1. CdZn4Te5 (I-4, No. 82), neutral V_Te (next to 1 Cd and 3 Zn), vs. pure elements, 30 atoms/cell: MACE-MPA-0 (machine-learned potential) formation energy 2.72 eV
2. nickel monoselenide (P-3m1, No. 164), neutral V_Se, 36-atom cell, Ni-rich growth conditions: LDA (remark: doubtful: it includes the strain energy of another functional's geometry) formation energy 2.33 eV